formula	symmetry	case	functional	remark	result
tetragonal HfWTe8 (100)	P422	6.5 Å film	DFT (PBEsol)	-	surface energy 0.22 J/m²
orthorhombic Ga2AlP3 (010)	Imm2	11.7 Å film	PBE+D3(BJ)	-	ionization energy 5.50 eV
orthorhombic Ga2SeS (100)	Pmn21	9.3 Å film	LAK	doubtful: it includes the strain energy of another functional's geometry	surface energy 0.60 J/m²
ZnSe	-	(10-10) thin film, about 14 Å thick, with Te for the outermost Se	DFT (PBEsol)	-	mean distance to the nearest neighbour 2.439 Å; height between the outermost atoms 12.49 Å; distance from a replaced site to the nearest atom of the rest of the film 2.494 Å
monoclinic PdTa2S3Se3	Cm	two-dimensional (2D) nanosheet, 1 layer	PBE+D3(BJ)	-	mean distance to the nearest neighbour 2.453 Å; height between the outermost atoms 3.809 Å; lattice constant a 3.298 Å; lattice constant b 18.48 Å
triclinic Mg4SnGeSi2N8	P1	neutral vacant Mg site (Va_Mg) (site 2 of 4), 32-atom cell	DFT (PBEsol)	-	theoretical widest gap near the Fermi level 2.136 eV; theoretical gap between filled and empty levels 0.000 eV
monoclinic Ag2CdSn	P21/m	-	DFT (PBE)	-	formation energy 0.01 eV per atom
Li2Te	-	(111) thin film, about 11 Å thick, with In for the outermost Li	SCAN	-	theoretical smallest direct gap 2.311 eV
tetragonal ScBSe3	I-4m2	Co substitutional on B (Co_B), under -1.5% of biaxial strain in the (001) plane (on the ordered crystal's own axes), 1 in 5	DFT (PBE)	doubtful: the average over energy may be far from the value at the Fermi level itself, and can even change the other way	density of states within about 0.4 eV of the Fermi level 0.316 states/eV per atom
tetragonal IrO2	P42/mnm	F substitutional on O (F_O), 1 in 16	DFT (PBE)	-	substitution energy 0.35 eV
tetragonal LaNiSi (110)	I41md	4.4 Å film	PET-OMat-S (machine-learned potential)	-	surface energy 1.06 J/m²
orthorhombic MoGeSi (010)	Fdd2	4.4 Å film	r2SCAN meta-GGA	-	work function 4.34 eV